Calculated properties

[HSE06+SOC] Na3InCl6 [P-31c], p-type conduction (remark: The holes are so heavy that they may hop rather than move in bands, which the calculation assumes): Seebeck coefficient S at T = 600 K and doping concentration 1e+18 cm⁻³ = 872 μV K⁻¹, Seebeck coefficient S at T = 600 K and doping concentration 1e+19 cm⁻³ = 674 μV K⁻¹, Seebeck coefficient S at T = 600 K and doping concentration 1e+20 cm⁻³ = 476 μV K⁻¹, Seebeck coefficient S at T = 600 K and doping concentration 1e+21 cm⁻³ = 278 μV K⁻¹
[r2SCAN with HSE06 band edges] Ti3Sn7O20 [Cmmm], Cr on the Sn site (CrSn), crystallographic site 4l, frac. coords. 0 0.5 0.1, growth regime where the defect forms most easily: charge-state +1 formation energy (E_F at the VB maximum) = -0.50 eV, charge-state 0 formation energy (E_F at the VB maximum) = 0.72 eV
[r2SCAN+SOC] VPO4·H2O [C2/c]: V orbital magnetic moment (spin quantization axis along [1 0 −0.57]) = -0.037 μB
[r2SCAN+SOC] VPd3Pt [Cmcm]: V orbital magnetic moment (spin quantization axis along [1 −0.03 0.74]) = 0.026 μB, V orbital magnetic moment (spin quantization axis along [1 0.34 −0.95]) = 0.031 μB, Pt orbital magnetic moment (spin quantization axis along [1 0.34 −0.95]) = 0.019 μB
[r2SCAN+rVV10 with HSE06 band edges] CuAlTe2 (110) with a tetragonal BaTiO3 (210) overlayer: valence band lineup (BaTiO3 measured from CuAlTe2) = -2.46 eV, conduction band lineup (BaTiO3 measured from CuAlTe2) = -1.29 eV
[r2SCAN] amorphous tungsten-zirconium-titanium-silicon (61 at.% W, 13 at.% Zr, 9 at.% Ti and 17 at.% Si) (remark: a learned potential made the glass; the density missed its lab check): mean coordination by solid-angle shells = 12.383, mean bond length by solid-angle shells = 2.91 Å
[r2SCAN+SOC] Ni5Pt6Ga [Cmmm]: magnetocrystalline anisotropy energy per unit volume = 1.67 MJ/m³, magnetocrystalline anisotropy (MCA) = 0.33 meV per magnetic atom, magnetocrystalline anisotropy field μ₀H_A = 9.4 T, magnetic hardness parameter κ = 3.24, theoretical maximum energy product = 40 kJ/m³
[r2SCAN+U] MgCoFeO4 [P4122]: V/N = 10 Å³/atom